First-principles data

Crystal, Symmetry, Functional, Energy above the convex hull [meV/atom], Cohesive energy of the solid [eV atom⁻¹], Density ρ [g/cc], Formation energy per atom including spin-orbit coupling [eV atom⁻¹]
In2TeS2, I4_1md, r2SCAN+rVV10, 35, 3.41, 4.52, -0.618